{"formula": "Ti₃VCN₃ (112̄0) surface", "sg": "R3m, rhombohedral", "case": "slab thickness = 7.4 Å", "xc": "vdW-DF-C09", "electronic DOS in a window of about ±0.2 eV centered on the Fermi energy [states/eV per atom]": 0.517}
{"formula": "CV₂", "sg": "P3̄m1, trigonal", "case": "Cl dopant on a C site, 1 of 9 replaced", "xc": "HSE06", "electronic DOS in a window of about ±0.4 eV centered on the Fermi energy [states/eV per atom]": 0.423}
{"formula": "Ta₂VO₆", "sg": "P4₂/mnm, tetragonal", "case": "Bi dopant on a Ta site, 1 of 8 replaced", "xc": "r2SCAN", "remark": "not the ground state", "lattice constant a [Å]": 4.772, "c-axis length [Å]": 9.292, "average of the 6 shortest interatomic distances from the doping site [Å]": 2.272, "ΔV/V (per-atom volumes) [%]": 1.980}
{"formula": "SrScCuTe3", "sg": "Cmcm", "case": "(110) surface, 12.1 Å film", "xc": "HSE06", "surface energy σ [J m⁻²]": 0.5}
{"formula": "Pd₅Sn", "sg": "R32, rhombohedral", "xc": "rev-vdW-DF2", "mean atomic volume [Å³ per atom]": 16}
{"formula": "Ag₃Cu₂ (101) surface", "sg": "P4/nmm, tetragonal", "case": "slab thickness = 8.4 Å", "xc": "r2SCAN", "mean distance to the closest neighbouring atom [Å]": 2.632, "slab thickness between the outermost nuclei [Å]": 8.050, "separation of the closest pair of atoms [Å]": 2.407}
{"formula": "NbNiSi₂ (100) surface", "sg": "P4/nmm, tetragonal", "case": "slab thickness = 5.3 Å", "xc": "TM", "electron work function [eV]": 4.6}
{"formula": "Ba4Ca8AlPb3", "sg": "Cm", "xc": "HSE06", "remark": "doubtful: it includes the strain energy of another functional's geometry", "ΔH_mix relative to BaCa₂Al (Cmcm) and BaCa₂Pb (Cmcm) [meV per atom]": 3.156}
{"formula": "Hf6Sn2Ge", "case": "(10-10) film, about 13 Å thick (on the ordered crystal's own axes)", "xc": "r2SCAN", "electron work function [eV]": 4.0}
{"formula": "L12 VRh₃ (311) surface", "case": "slab thickness = 4.5 Å", "xc": "PBEsol", "surface energy σ [J m⁻²]": 2.9}
{"formula": "Sr₂AgO₂Br", "sg": "R3̄m, rhombohedral", "xc": "WC", "calculated VBM–CBM gap [eV]": 2.8}
{"formula": "MgZn7S7Te", "sg": "P1", "case": "In substituting for Zn (site 3 of 7), 1 in 14", "xc": "r²SCAN+SOC", "remark": "doubtful: it includes the strain energy of another functional's geometry", "substitutional energy [eV]": 1.9}
{"formula": "MoFe₂Pt₃ (110) surface", "sg": "P4/mmm, tetragonal", "case": "slab thickness = 7.6 Å", "xc": "MS-B86bl", "electron work function [eV]": 4.8}
{"formula": "Y₄ZnSe₃", "sg": "I4/mmm, tetragonal", "case": "neutral Zn monovacancy, 32-atom host supercell, chemical potentials taken from the elemental phases", "xc": "SCAN+rVV10", "remark": "doubtful: it includes the strain energy of another functional's geometry", "formation enthalpy [eV]": 1.5}
{"formula": "HfTaNb₂C₄", "sg": "R3m, rhombohedral", "case": "O dopant on a C site (next to 3 Hf and 3 Nb), 1 of 16 replaced", "xc": "HSEsol", "electronic DOS in a window of about ±0.4 eV centered on the Fermi energy [states/eV per atom]": 0.228}
{"formula": "Hf₂Co₃Ge", "case": "(101̄0) slab, approximately 9 Å thick, indexed in the ordered unit cell, with Ni on the outermost Co sites", "xc": "PBEsol", "calculated VBM–CBM gap [eV]": 0.0}